gaseous TaF5(OH2), name: aquapentafluorotantalum by ωB97X-D3(BJ) → Hirshfeld charge on Ta 0.89 e, lowest F Hirshfeld atomic charge -0.24 e, max. Hirshfeld charge on one F atom -0.19 e, Hirshfeld charge on the aqua ligand 0.28 e
gaseous TaOF2, name: difluorooxotantalum by ωB97X-D3(BJ) → Hirshfeld charge on Ta 0.88 e, Hirshfeld charge on O -0.40 e, partial charge per F atom (Hirshfeld) -0.24 e, Hirshfeld ρ$_s$(Ta) 0.99, Hirshfeld ρ$_s$(O) -0.01, Hirshfeld spin population ρ$_{spin}$ of each F 0.01
gaseous TaHCl⁺, triplet, cation of: chlorohydridotantalum by ωB97X-D3(BJ) → Hirshfeld charge on Ta 0.98 e, Hirshfeld charge on H -0.06 e, Hirshfeld charge on Cl 0.08 e, Hirshfeld ρ$_s$(Ta) 1.96, Hirshfeld ρ$_s$(H) 0.01, Hirshfeld ρ$_s$(Cl) 0.02
gaseous TaCl3(OMe), name: trichloro(methoxo)tantalum by ωB97X-D3(BJ) → Hirshfeld charge on Ta 0.60 e, partial charge per Cl atom (Hirshfeld) -0.17 e, total Hirshfeld charge of the OCH₃ ligand -0.07 e, Hirshfeld ρ$_s$(Ta) 0.80, Hirshfeld spin population ρ$_{spin}$ of each Cl 0.05, Hirshfeld spin population on the methoxy ligand 0.04
gaseous Ta(NtBu)Br, name: bromo(tert-butylimido)tantalum by ωB97X-D3(BJ) (remark: a ground state's spin is unsure) → Hirshfeld charge on Ta 0.38 e, Hirshfeld charge on the NtBu ligand -0.21 e, Hirshfeld charge on Br -0.17 e
gaseous TaEtCl3⁻, triplet, anion of: trichloro(ethyl)tantalum by ωB97X-D3(BJ) (remark: a ground state's spin is unsure) → Hirshfeld charge on Ta 0.33 e, Hirshfeld charge of the ethyl ligand -0.31 e, partial charge per Cl atom (Hirshfeld) -0.34 e, Hirshfeld ρ$_s$(Ta) 1.59, Hirshfeld spin on the Et ligand 0.10, Hirshfeld spin population ρ$_{spin}$ of each Cl 0.10
gaseous TaCl4(acac)⁺, doublet, cation of: (acetylacetonato)tetrachlorotantalum by ωB97X-D3(BJ) → Hirshfeld charge on Ta 0.62 e, lowest Cl Hirshfeld atomic charge -0.12 e, max. Hirshfeld charge on one Cl atom -0.03 e, Hirshfeld partial charge on the acetylacetonate (acac) group 0.68 e, Hirshfeld ρ$_s$(Ta) 0.00, min. Hirshfeld spin on one Cl atom 0.00
gaseous Ta(SiH3)Cl4⁺, doublet, rearranged, cation of: tetrachloro(silyl)tantalum by ωB97X-D3(BJ) → Hirshfeld charge on Ta 0.63 e, lowest Cl Hirshfeld atomic charge -0.07 e, max. Hirshfeld charge on one Cl atom 0.07 e, Hirshfeld ρ$_s$(Ta) 0.78, min. Hirshfeld spin on one Cl atom 0.01, highest Cl Hirshfeld spin population 0.11